{"compound": "wakefieldite (YVO4)", "system": "(100) slab, O termination above YVO2, from the bulk band edges", "method": "HSE06", "EA [eV]": 4.19}
{"compound": "AgMn(PO4)2", "space_group": "C2/m, #12", "method": "r2SCAN", "E_f [eV per atom]": -1.89}